First-principles data

## monoclinic zirconium dioxide, S-on-O substitution, charge state 0, at the O site coordinated by 3 Zr at 2.05–2.16 Å
r²SCAN results
remark: such values missed their lab check, which had only other elements
mean initial-state Zr 3d binding energy shift of 2 atoms at 2.4 Å from the defect centre, relative to the pristine crystal: -0.16 eV
Zr 3d E_B(defective) − E_B(pristine) in the initial-state picture for an atom 2.6 Å from the defect centre: 0.06 eV
Zr 3d E_B(defective) − E_B(pristine) in the initial-state picture for an atom 3.0 Å from the defect centre: 0.06 eV
Zr 3d E_B(defective) − E_B(pristine) in the initial-state picture for an atom 3.2 Å from the defect centre: 0.08 eV
Zr 3d E_B(defective) − E_B(pristine) in the initial-state picture for an atom 3.4 Å from the defect centre: 0.14 eV

## ordered Hf0.5Zr0.5O2 (Pc), pair made of an O vacancy and an O vacancy, polar o-phase, Hf/Zr on alternating (001) planes, q = +2, first O site: 2 × Hf at 2.04–2.13 Å, 1 × Zr at 2.17 Å, second O site: 2 × Hf at 2.12–2.24 Å, 2 × Zr at 2.15–2.26 Å
r²SCAN results
remark: such values missed their lab check, which had only other elements
Zr 3d E_B(defective) − E_B(pristine) in the initial-state picture for an atom 2.9 Å from the defect centre: 0.21 eV
Zr 3d E_B(defective) − E_B(pristine) in the initial-state picture for an atom 3.7 Å from the defect centre: -0.39 eV
Zr 3d E_B(defective) − E_B(pristine) in the initial-state picture for an atom 3.9 Å from the defect centre: 0.27 eV
Zr 3d E_B(defective) − E_B(pristine) in the initial-state picture for an atom 5.8 Å from the defect centre: 0.48 eV